First-principles data

amorphous InZnO_x (In/Zn = 1/3), O atom (bonded to 1 In and 3 Zn; 2.64 Å from the defect) at an O vacancy holding two H (charge +2; as one H on metal and a hydroxyl; the missing O was bonded to 1 In and 3 Zn; nearest metals In at 1.9 Å, Zn at 2.2 Å, Zn at 2.2 Å, Zn at 2.3 Å and In at 3.3 Å) by HSE06 on r2SCAN geometries (remark: such values missed their lab check; a learned potential made the glass) -> quadrupole coupling C_Q of ¹⁷O -1.76 MHz
amorphous Ga<sub>2</sub>O<sub>3</sub>, O atom (bonded to 3 Ga; 3.81 Å from the defect) at interstitial H (charge -1; as H on metal; nearest metals Ga at 1.5 Å, Ga at 2.5 Å, Ga at 2.8 Å, Ga at 3.0 Å and Ga at 3.2 Å) by LAK on r2SCAN geometries (remark: such values missed their lab check; a learned potential made the glass; usually not the lowest form at this charge; includes a lasting rearrangement of the glass) -> quadrupole coupling C_Q of ¹⁷O 4.26 MHz
amorphous InGaZnO_x (In/Ga/Zn molar ratio 2/3/1), O atom (bonded to 1 In, 1 Ga and 2 Zn; 3.75 Å from the defect) at interstitial H (charge -1; as H on metal; nearest metals Zn at 1.6 Å, Zn at 1.8 Å, In at 2.6 Å, Ga at 3.1 Å and Ga at 3.4 Å) by DFT-r2SCAN (remark: such values missed their lab check; a learned potential made the glass; usually not the lowest form at this charge; includes a lasting rearrangement of the glass) -> quadrupole coupling C_Q of ¹⁷O -2.99 MHz, field-gradient asymmetry η 0.81
amorphous In-Ga-Zn oxide (In:Ga:Zn = 1:4:1), O atom (bonded to 3 Ga; 2.88 Å from the defect) at interstitial H (charge +1; as a hydroxyl; nearest metals Ga at 2.4 Å, Ga at 2.4 Å, Ga at 2.8 Å, Zn at 2.9 Å and Ga at 3.0 Å) by DFT-r2SCAN (remark: such values missed their lab check; a learned potential made the glass) -> quadrupole coupling C_Q of ¹⁷O 5.80 MHz, field-gradient asymmetry η 0.39
a-InGaZnO<sub>4</sub> (cooling rate 270 K/ps), O atom (bonded to 2 In and 2 Zn; 3.48 Å from the defect) at interstitial H (charge +1; as a hydroxyl; nearest metals Zn at 2.6 Å, In at 2.6 Å, In at 2.7 Å, Zn at 2.9 Å and Ga at 3.2 Å) by HSE06 on r2SCAN geometries (remark: such values missed their lab check; a learned potential made the glass; includes a lasting rearrangement of the glass) -> quadrupole coupling C_Q of ¹⁷O 3.15 MHz
amorphous GaZnO_x (Ga/Zn = 1/5), O atom (bonded to 2 Ga and 2 Zn; 2.67 Å from the defect) at an O vacancy holding one H (charge -1; as H on metal; the missing O was bonded to 1 Ga and 3 Zn; nearest metals Ga at 1.6 Å, Zn at 1.7 Å, Zn at 2.1 Å, Zn at 2.2 Å and Zn at 3.0 Å) by LAK on r2SCAN geometries (remark: such values missed their lab check; a learned potential made the glass; it may ionize in a larger cell; metals trap two of the electrons, and in HSE06 such forms are almost never as stable as charge +1) -> quadrupole coupling C_Q of ¹⁷O 3.50 MHz
amorphous Ga-Zn oxide (Ga:Zn = 1:1), O atom (bonded to 1 Ga and 3 Zn at 1.81 to 2.28 Å), defect-free, quenched sample 6 by HSE06 on r2SCAN geometries (remark: such values missed their lab check; a learned potential made the glass; the sign means little, as η is near 1) -> quadrupole coupling C_Q of ¹⁷O -4.41 MHz
amorphous InGaZnO_x (In/Ga/Zn molar ratio 3/2/1), O atom (bonded to 3 In and 1 Zn; 3.19 Å from the defect) at an O vacancy holding one H (charge -1; as H on metal; the missing O was bonded to 1 In, 1 Ga and 1 Zn; nearest metals Zn at 1.9 Å, Ga at 1.9 Å, In at 2.2 Å, Ga at 3.2 Å and In at 3.7 Å) by LAK on r2SCAN geometries (remark: such values missed their lab check; a learned potential made the glass; metals trap two of the electrons, and in HSE06 such forms are almost never as stable as charge +1) -> quadrupole coupling C_Q of ¹⁷O 2.34 MHz
amorphous GaZnO_x (Ga/Zn = 1/2), O atom (bonded to 4 Zn; 2.89 Å from the defect) at an O vacancy (charge 0; the missing O was bonded to 1 Ga and 3 Zn; nearest metals Zn at 1.4 Å, Ga at 1.7 Å, Zn at 2.5 Å, Zn at 2.7 Å and Zn at 2.8 Å) by LAK on r2SCAN geometries (remark: such values missed their lab check; a learned potential made the glass; the sign means little, as η is near 1) -> quadrupole coupling C_Q of ¹⁷O -2.63 MHz
amorphous InGaO_x (In/Ga = 1/2), O atom (bonded to 1 In and 2 Ga; 2.40 Å from the defect) at an O vacancy with one H 4.3 Å away (charge +1; as H on metal; the missing O was bonded to 1 In and 2 Ga; the metals nearest to the vacant site are Ga at 1.9 Å, In at 2.0 Å, Ga at 2.3 Å, In at 2.9 Å and Ga at 3.5 Å) by HSE06 on r2SCAN geometries (remark: such values missed their lab check; a learned potential made the glass) -> quadrupole coupling C_Q of ¹⁷O 4.89 MHz
amorphous GaZnO_x (Ga/Zn = 2/1), O atom (bonded to 2 Ga and 1 Zn at 1.86 to 2.09 Å), defect-free, quenched sample 8 by HSE06 on r2SCAN geometries (remark: such values missed their lab check; a learned potential made the glass) -> quadrupole coupling C_Q of ¹⁷O 5.84 MHz
amorphous In-Ga-Zn oxide (In:Ga:Zn = 10:1:1), O atom (bonded to 3 In and 1 Zn; 2.81 Å from the defect) at an O vacancy holding one H (charge +1; as H on metal; the missing O was bonded to 3 In and 1 Ga; nearest metals Ga at 1.8 Å, In at 2.2 Å, In at 2.5 Å, In at 2.8 Å and In at 3.6 Å) by DFT-r2SCAN (remark: such values missed their lab check; a learned potential made the glass; the structure isn't a minimum in HSE06) -> quadrupole coupling C_Q of ¹⁷O 1.28 MHz, field-gradient asymmetry η 0.83
amorphous InGaZnO_x (In/Ga/Zn molar ratio 5/1/3), O atom (neighbours Ga at 1.85 Å (which has 4 O), Zn at 2.04 Å (4 O), In at 2.11 Å (5 O), Zn at 2.26 Å (4 O); 3.52 Å from the defect) at an O vacancy (charge +2; the missing O was bonded to 1 In, 1 Ga and 1 Zn; nearest metals Ga at 1.8 Å, Zn at 2.1 Å, In at 2.4 Å, Zn at 3.3 Å and In at 3.4 Å) by HSE06 on r2SCAN geometries (remark: such values missed their lab check; a learned potential made the glass) -> quadrupole coupling C_Q of ¹⁷O -2.88 MHz, field-gradient asymmetry η 0.80
amorphous In2O3, O atom (bonded to 4 In; 2.91 Å from the defect) at interstitial H (charge -1; as a hydroxyl; nearest metals In at 2.6 Å, In at 2.7 Å, In at 2.7 Å, In at 2.9 Å and In at 2.9 Å) by DFT-r2SCAN (remark: such values missed their lab check; a learned potential made the glass; metals trap two of the electrons, and in HSE06 such forms are almost never as stable as charge +1; includes a lasting rearrangement of the glass) -> quadrupole coupling C_Q of ¹⁷O -3.13 MHz, field-gradient asymmetry η 0.63
amorphous In-Zn oxide (In:Zn = 2:1), O atom (bonded to 3 In and 1 Zn; 3.01 Å from the defect) at interstitial H (charge -1; as a hydroxyl; nearest metals In at 2.2 Å, In at 2.5 Å, Zn at 2.5 Å, In at 2.9 Å and Zn at 3.2 Å) by DFT-r2SCAN (remark: such values missed their lab check; a learned potential made the glass; it may ionize in a larger cell; metals trap two of the electrons, and in HSE06 such forms are almost never as stable as charge +1) -> quadrupole coupling C_Q of ¹⁷O 1.78 MHz, field-gradient asymmetry η 0.29
amorphous In-Zn oxide (In:Zn = 1:5), O atom (neighbours Zn at 1.90 Å (which has 4 O), Zn at 1.95 Å (4 O), In at 2.06 Å (5 O); 2.81 Å from the defect) at an O vacancy holding two H (charge 0; as two H on metals; the missing O was bonded to 4 Zn; nearest metals Zn at 1.9 Å, Zn at 1.9 Å, Zn at 2.3 Å, Zn at 2.4 Å and Zn at 3.1 Å) by HSE06 on r2SCAN geometries (remark: such values missed their lab check; a learned potential made the glass) -> quadrupole coupling C_Q of ¹⁷O 2.41 MHz, field-gradient asymmetry η 0.78
amorphous InGaO_x (In/Ga = 3/1), O atom (bonded to 3 In and 1 Ga; 2.62 Å from the defect) at an O vacancy holding two H (charge +2; as one H on metal and a hydroxyl; the missing O was bonded to 3 In and 1 Ga; nearest metals In at 2.1 Å, Ga at 2.2 Å, In at 2.2 Å, In at 2.5 Å and In at 3.4 Å) by DFT-r2SCAN (remark: such values missed their lab check; a learned potential made the glass) -> quadrupole coupling C_Q of ¹⁷O -2.35 MHz, field-gradient asymmetry η 0.60
amorphous InGaZnO_x (In/Ga/Zn molar ratio 2/1/3), O atom (bonded to 1 In, 1 Ga and 1 Zn; 2.69 Å from the defect) at an O vacancy with one H 2.2 Å away (charge -1; as H on metal; the missing O was bonded to 1 Ga and 2 Zn; the metals nearest to the vacant site are In at 1.6 Å, In at 1.8 Å, Ga at 2.5 Å, Zn at 2.6 Å and Zn at 3.2 Å) by LAK on r2SCAN geometries (remark: such values missed their lab check; a learned potential made the glass; the structure isn't a minimum in HSE06; metals trap two of the electrons, and in HSE06 such forms are almost never as stable as charge +1; includes a lasting rearrangement of the glass) -> quadrupole coupling C_Q of ¹⁷O 3.39 MHz
amorphous InGaZnO_x (In/Ga/Zn molar ratio 3/1/2), O atom (bonded to 3 In and 1 Zn; 3.37 Å from the defect) at an O vacancy (charge +2; the missing O was bonded to 2 In, 1 Ga and 1 Zn; nearest metals In at 1.9 Å, Ga at 2.0 Å, In at 2.6 Å, In at 2.9 Å and Zn at 3.2 Å) by HSE06 on r2SCAN geometries (remark: such values missed their lab check; a learned potential made the glass; includes a lasting rearrangement of the glass) -> quadrupole coupling C_Q of ¹⁷O 2.26 MHz
amorphous InGaO_x (In/Ga = 1/1), O atom (bonded to 1 In and 3 Ga; to 1 In and 2 Ga without the defect; 3.01 Å from the defect) at an O vacancy with one H 2.1 Å away (charge -1; as H on metal; the missing O was bonded to 2 In and 1 Ga; the metals nearest to the vacant site are Ga at 1.6 Å, In at 2.0 Å, In at 2.2 Å, In at 3.7 Å and Ga at 3.7 Å) by DFT-r2SCAN (remark: such values missed their lab check; a learned potential made the glass; it may ionize in a larger cell; metals trap two of the electrons, and in HSE06 such forms are almost never as stable as charge +1) -> quadrupole coupling C_Q of ¹⁷O -2.55 MHz, field-gradient asymmetry η 0.75
amorphous InZnO_x (In/Zn = 1/2), O atom (bonded to 1 In and 3 Zn at 1.94 to 2.15 Å), defect-free, quenched sample 3 by DFT-r2SCAN (remark: such values missed their lab check; a learned potential made the glass) -> quadrupole coupling C_Q of ¹⁷O -2.35 MHz, field-gradient asymmetry η 0.59
amorphous In-Ga-Zn oxide (In:Ga:Zn = 1:1:2), O atom (bonded to 2 In, 1 Ga and 1 Zn; 2.87 Å from the defect) at an O vacancy with one H 2.1 Å away (charge -1; as H on metal; the missing O was bonded to 1 Ga and 3 Zn; the metals nearest to the vacant site are Ga at 1.5 Å, Zn at 1.7 Å, Zn at 1.8 Å, Zn at 2.0 Å and Zn at 3.3 Å) by HSE06 on r2SCAN geometries (remark: such values missed their lab check; a learned potential made the glass; it may ionize in a larger cell; metals trap two of the electrons, and in HSE06 such forms are almost never as stable as charge +1) -> quadrupole coupling C_Q of ¹⁷O 2.67 MHz
amorphous InGaZnO_x (In/Ga/Zn molar ratio 1/2/1), O atom (neighbours Ga at 1.89 Å (which has 4 O), Ga at 1.92 Å (3 O), Ga at 1.98 Å (5 O); 2.08 Å from the defect) at an O vacancy with one H 2.4 Å away (charge -1; as H on metal; the missing O was bonded to 3 Ga; the metals nearest to the vacant site are Ga at 1.4 Å, Zn at 2.0 Å, Ga at 2.3 Å, Zn at 3.0 Å and Ga at 3.2 Å) by HSE06 on r2SCAN geometries (remark: such values missed their lab check; a learned potential made the glass; metals trap two of the electrons, and in HSE06 such forms are almost never as stable as charge +1) -> quadrupole coupling C_Q of ¹⁷O 5.54 MHz, field-gradient asymmetry η 0.50
amorphous InGaZnO_x (In/Ga/Zn molar ratio 4/2/3), O atom (bonded to 2 In and 2 Zn; 3.08 Å from the defect) at an O vacancy with one H 3.5 Å away (charge -1; as H on metal; the missing O was bonded to 3 In and 1 Zn; the metals nearest to the vacant site are In at 1.9 Å, In at 2.2 Å, In at 2.2 Å, In at 2.4 Å and Zn at 2.9 Å) by HSE06 on r2SCAN geometries (remark: such values missed their lab check; a learned potential made the glass; it may ionize in a larger cell; metals trap two of the electrons, and in HSE06 such forms are almost never as stable as charge +1) -> quadrupole coupling C_Q of ¹⁷O 3.13 MHz